Computed values

| Compound | Space group | Case | Functional | Calculated smallest direct gap [eV] | E(ε) − E(0) [meV/atom] | Applied uniaxial stress (σ > 0 for tension) [GPa] |
|---|---|---|---|---|---|---|
| monoclinic TeSe₂ | C2/m | +2% strain applied along the [001] axis | HSE06+D3(BJ) | 0.652 | 1.809 | 1.197 |